Computed values

Q: What does PBEsol give for Tl3V5O14 (P31m, no. 157)?
A: The formation energy is -2.06 eV per atom.

Q: What does r2SCAN give for K2NaCu3As2 (R-3m, no. 166)?
A: The formation energy is -0.32 eV per atom.

Task: estimate the r2SCAN result for LiPtH (P4/mmm).
Answer: formation energy -0.49 eV per atom

Q: What does r2SCAN give for Li2GeO3 (Cmc21, no. 36)?
A: The formation energy is -2.12 eV per atom.

Task: estimate the r2SCAN result for PtSiS (P213).
Answer: formation energy -0.79 eV per atom

Task: estimate the PBEsol result for La5LuF18 (P1, no. 1).
Answer: formation energy -4.13 eV per atom

Task: estimate the r2SCAN+rVV10 result for NaCaAs (P4/nmm, no. 129).
Answer: formation energy -0.91 eV per atom

Task: estimate the r2SCAN+rVV10 result for Cs2BaTe2 (P-3m1, no. 164).
Answer: formation energy -1.49 eV per atom

Task: estimate the r2SCAN result for WReAl (P4/nmm).
Answer: formation energy -0.09 eV per atom

Task: estimate the r2SCAN result for TaFeSb (P63mc, no. 186).
Answer: formation energy 0.24 eV per atom

Task: estimate the r2SCAN result for CsCaTaO4 (I-4).
Answer: formation energy -2.88 eV per atom

Q: What does r2SCAN give for NaAg3S2 (Fd-3m, no. 227)?
A: The formation energy is -0.46 eV per atom.

Task: estimate the r2SCAN+rVV10 result for Si9Sb (I-4m2).
Answer: formation energy 0.13 eV per atom

Q: What does r2SCAN+D4 give for SiAsCl2 (C2/m, no. 12)?
A: The formation energy is -0.92 eV per atom.

Task: estimate the r2SCAN result for Sm2O2(SO4) (C2/c, no. 15).
Answer: formation energy -2.94 eV per atom

Task: estimate the r2SCAN result for TbNi2As2 (I4/mmm, no. 139).
Answer: formation energy -0.85 eV per atom

Q: What does r2SCAN give for cubic CsClO4 (F-43m)?
A: The formation energy is -0.71 eV per atom.
Measurements on CsClO4 (orthorhombic, Pnma) find a formation enthalpy of -103.86 kcal/mol (298 K).

Task: estimate the r2SCAN+rVV10 result for NaLaHgSe3 (R3m).
Answer: formation energy -1.38 eV per atom

Task: estimate the r2SCAN result for NbGeSb (P4/nmm).
Answer: formation energy -0.36 eV per atom

Task: estimate the r2SCAN+rVV10 result for CaIr3B4 (P63/m, no. 176).
Answer: formation energy -0.40 eV per atom

Task: estimate the r2SCAN+rVV10 result for Rb2NaRhF6 (Fm-3m, no. 225).
Answer: formation energy -2.69 eV per atom

Task: estimate the HSE06+D3 result for CuTe2I (P21/c, no. 14).
Answer: formation energy -0.15 eV per atom

Task: estimate the r2SCAN+rVV10 result for Rb2CuRhF6 (Fm-3m, no. 225).
Answer: formation energy -2.31 eV per atom

Q: What does r2SCAN give for Ce5Ru3Al2 (I213, no. 199)?
A: The formation energy is -0.49 eV per atom.